We ran PET-OMAD-S (machine-learned potential) on triclinic Zn4Cd2Se3S3 (space group P1) and found that its polycrystalline shear modulus in the Voigt-Reuss-Hill approximation is 24.85 GPa, its polycrystalline Young's modulus (Hill) is 65.98 GPa, its ν_H is 0.328, its speed of sound (longitudinal, polycrystalline) is 4.375 km/s, its polycrystalline shear wave velocity is 2.216 km/s and its Debye temperature from elastic wave velocities is 262.3 K.
We ran DFT (PBEsol) on triclinic Sn2AuCuCa (space group P-1) and found that its formation enthalpy is -0.43 eV/atom.
When MgSc2Fe (space group P4/mmm) (+2% biaxial strain in the (001) plane) is calculated with DFT (PBEsol), the lowest optical-branch frequency at the BZ center (negative for an imaginary mode) is 122.7 cm^-1.
When rhombohedral Y4SeTe2 (space group R-3m) is calculated with DFT (PBEsol), the lowest optical-branch frequency at the BZ center (negative for an imaginary mode) is 61.69 cm^-1.